DFT results

PBEsol on HSE06 geometries predicts that an aluminum-for-hafnium substitution complexed with an yttrium-for-hafnium substitution in monoclinic hafnium(IV) oxide (charge -1, spin 1/2, about C1 symmetry, nucleus: Hf with 7 O at 2.03 to 2.28 Å, 3.71 Å from the atom with the most spin) (remark: this charge is never the stable one; the isotropic part lacks core polarization) has a ¹⁷⁷Hf Fermi contact hyperfine interaction of -5.40 MHz and a ¹⁷⁷Hf dipolar HFC A_dip (A∥ = A_iso + 2A_dip) of 1.04 MHz.